Computed values

Task: estimate the DFT-HSE06 result for the La$_{\mathrm{Hf}}$–Nb$_{\mathrm{Hf}}$ center in m-HfO$_{2}$ (charge -1, spin 1/2, about C1 symmetry, nucleus: O with 1 Nb at 2.04 Å and 2 Hf at 2.07 to 2.12 Å, 2.04 Å from the atom with the most spin).
Answer: ¹⁷O A$_{iso}$ 3.27 MHz, ¹⁷O anisotropic HFCC A$_{aniso}$ (A∥ = A$_{iso}$ + 2A_aniso) -3.91 MHz, Voronoi spin population of the atom 0.033 electrons and p contribution to the site's PAW-sphere spin magnetisation 0.006 electrons